1. GdCuInO4 (space group I4mm), at 6 GPa: LAK (remark: doubtful) density of states within about 0.2 eV of the Fermi level 0.098 states/eV per atom, spin polarisation near the Fermi level -10.26 %
2. orthorhombic Hf$_2$Ti$_7$ (space group Amm2), +3% strain along [100], no Poisson relaxation: DFT (LDA) density of states within about 0.2 eV of the Fermi level 0.976 states/eV per atom, energy relative to the unstrained cell 10.03 meV/atom, uniaxial stress, positive in tension 7.088 GPa
3. cubic RuPb$_2$TaO$_6$ (space group Fm$\bar{3}$m): DFT-PBE density of states within about 0.2 eV of the Fermi level 0.333 states/eV per atom, spin polarisation near the Fermi level -81.52 %, largest spin moment on one atom 0.759 μB
4. orthorhombic Ta$_3$Ge$_4$Si$_2$ (space group C222), -2% uniaxial deformation along [001]: DFT-PBEsol density of states within about 0.2 eV of the Fermi level 0.360 states/eV per atom, energy relative to the unstrained cell 8.562 meV/atom, uniaxial stress, positive in tension -9.056 GPa
5. CrVO4 (space group Cmmm): DFT-PBE density of states within about 0.2 eV of the Fermi level 0.335 states/eV per atom, spin polarisation near the Fermi level 92.74 %, largest spin moment on one atom 1.845 μB; vs lab value: CrVO4 (Cmcm): ordered moment = 2.1 μB (for Cr, 4.2 K)
6. tetragonal ordered Ba$_{0.5}$Ca$_{0.5}$NbO$_3$ (space group P4/mmm), +2.25% strain along [100], no Poisson relaxation: DFT-PBEsol density of states within about 0.2 eV of the Fermi level 0.248 states/eV per atom, energy relative to the unstrained cell 6.386 meV/atom, uniaxial stress, positive in tension 6.795 GPa
7. bcc calcium metal: DFT-r2SCAN density of states within about 0.2 eV of the Fermi level 1.460 states/eV per atom, mean Fermi velocity 4.129 10⁵ m/s, energy relative to the I4/mmm structure -0.03 meV/atom
8. CsCl-type YRh, -2.25% uniaxial deformation along [001]: revPBE density of states within about 0.2 eV of the Fermi level 0.526 states/eV per atom, energy relative to the unstrained cell 1.784 meV/atom, uniaxial stress, positive in tension -1.865 GPa
9. hexagonal CdIn$_2$GeO$_6$ (space group P$\bar{6}$m2): PBE+D3(BJ) density of states within about 0.2 eV of the Fermi level 0.086 states/eV per atom
10. LaZn5 (space group P6/mmm): DFT-r2SCAN density of states within about 0.2 eV of the Fermi level 0.359 states/eV per atom
11. PdNiSi2 (space group Pmc21): SCAN density of states within about 0.2 eV of the Fermi level 0.244 states/eV per atom
12. VZr2CN2 (space group Immm): revPBE density of states within about 0.2 eV of the Fermi level 0.543 states/eV per atom, spin polarisation near the Fermi level 30.63 %, largest spin moment on one atom 0.939 μB
13. tetragonal titanium disulphide (TiS$_2$) (space group P4$_2$/nmc): DFT-PBEsol density of states within about 0.2 eV of the Fermi level 0.089 states/eV per atom
14. tetragonal Ni$_2$Cu$_3$Al$_3$ (space group P4mm), pressurized to 10 GPa: DFT-PBE density of states within about 0.2 eV of the Fermi level 0.376 states/eV per atom
15. tetragonal NbCoNiAl (space group P4mm): DFT-PBE density of states within about 0.2 eV of the Fermi level 0.672 states/eV per atom, mean Fermi velocity 3.275 10⁵ m/s, largest spin moment on one atom 0.092 μB, spin polarisation near the Fermi level 4.75 %
16. trigonal MoTaSTe$_3$ (space group P3m1), at the lattice parameters of MoVSTe$_3$: PBE+D3(BJ) density of states within about 0.2 eV of the Fermi level 0.639 states/eV per atom
17. tetragonal NbSiC$_2$ (space group P$\bar{4}$m2): DFT-PBEsol density of states within about 0.2 eV of the Fermi level 0.626 states/eV per atom, mean Fermi velocity 3.584 10⁵ m/s
18. CuCd4As3 (space group P-6m2), at 0.5 GPa: DFT-PBEsol density of states within about 0.2 eV of the Fermi level 0.333 states/eV per atom
19. Ca3TiCAs2 (space group P-6m2): optB88-vdW density of states within about 0.2 eV of the Fermi level 0.566 states/eV per atom, spin polarisation near the Fermi level 3.72 %, largest spin moment on one atom 0.797 μB
20. body-centered cubic titanium: DFT-PBE density of states within about 0.2 eV of the Fermi level 2.318 states/eV per atom, mean Fermi velocity 2.975 10⁵ m/s
21. fluorite-type nickel disilicide: DFT (LDA) density of states within about 0.2 eV of the Fermi level 0.290 states/eV per atom, mean Fermi velocity 6.609 10⁵ m/s
22. orthorhombic Sc$_2$YAlSb$_4$ (space group Pmmm), pressurized to 5 GPa: DFT-PBEsol density of states within about 0.2 eV of the Fermi level 0.272 states/eV per atom
23. B1 hafnium(IV) carbide, pressurized to 5 GPa: DFT-PBE density of states within about 0.2 eV of the Fermi level 0.133 states/eV per atom
24. monoclinic Au$_2$PdInSn$_4$ (space group P2/m): rev-vdW-DF2 density of states within about 0.2 eV of the Fermi level 0.449 states/eV per atom
25. hexagonal Pt$_2$Si$_3$ (space group P6$_3$/mmc): DFT-r2SCAN density of states within about 0.2 eV of the Fermi level 0.252 states/eV per atom
26. TaHfC2 (space group P-3m1): DFT (LDA) density of states within about 0.2 eV of the Fermi level 0.293 states/eV per atom, mean Fermi velocity 5.875 10⁵ m/s
27. orthorhombic TaWMoP$_3$ (space group Amm2): optB88-vdW density of states within about 0.2 eV of the Fermi level 0.456 states/eV per atom
28. hexagonal SiBC (space group P$\bar{6}$m2), at the lattice parameters of GaBC: rev-vdW-DF2 density of states within about 0.2 eV of the Fermi level 0.255 states/eV per atom, mean Fermi velocity 10.81 10⁵ m/s
29. orthorhombic CoPdNiSi$_6$ (space group Imm2), +1.6% strain along [010], no Poisson relaxation: SCAN density of states within about 0.2 eV of the Fermi level 0.158 states/eV per atom
30. monoclinic InGa$_2$N$_2$As (space group Cm): r²SCAN+D3(BJ) density of states within about 0.2 eV of the Fermi level 0.032 states/eV per atom
31. hexagonal ordered Hf$_{0.5}$Ti$_{0.5}$N (space group P$\bar{6}$m2): DFT-r2SCAN density of states within about 0.2 eV of the Fermi level 0.276 states/eV per atom
32. rhombohedral FeVO$_3$ (space group R3c), (0001) in-plane biaxial strain of -1.5%: DFT-r2SCAN density of states within about 0.2 eV of the Fermi level 0.852 states/eV per atom, spin polarisation near the Fermi level 16.95 %, largest spin moment on one atom 3.857 μB, mean in-plane stress, positive in tension -5.485 GPa